DFT results

Cu4Ge4Nb5 [#87] by r2SCAN meta-GGA → volume-normalized absorption cross section of a small nanosphere in water (400–700 nm) 12 μm²/μm³, volume-normalized absorption cross section of a small nanosphere in water (700–1350 nm) 4.5 μm²/μm³
Ir2La8Pt3 [#12] by r2SCAN meta-GGA → modulus of rigidity 15.9 GPa, E-modulus 41.4 GPa, Poisson ratio (ν) 0.30, density ρ 8.13 g/cc, modulus of hydrostatic compression 32.0 GPa, universal anisotropy 0.42